DFT results

[transition-state theory on r2SCAN+rVV10 with PBEsol's prefactor] a single Fe adatom on W(211) (remark: this method missed its lab check on barriers; the slab's magnetism may be an artefact; the prefactor is assumed, and may be tenfold off): rate per path of exchange with a surface atom (25 °C) = 5.7e-25 s⁻¹, rate per path of exchange with a surface atom (100 °C) = 1.4e-17 s⁻¹, rate per path of exchange with a surface atom (250 °C) = 3.5e-09 s⁻¹, rate per path of exchange with a surface atom (400 °C) = 0.00016 s⁻¹
[transition-state theory on r2SCAN+rVV10] individual Ni adatom on Cu(110) at +1.5% (tensile) in-plane biaxial strain (remark: not checked against measurements; the adatom is metastable, as it's lower once it enters or rearranges the surface; the prefactor is assumed, and may be tenfold off): rate per path of exchange with a surface atom (25 °C) = 1.3e+06 s⁻¹, rate per path of exchange with a surface atom (100 °C) = 2.5e+07 s⁻¹, rate per path of exchange with a surface atom (250 °C) = 6.8e+08 s⁻¹, rate per path of exchange with a surface atom (400 °C) = 4.3e+09 s⁻¹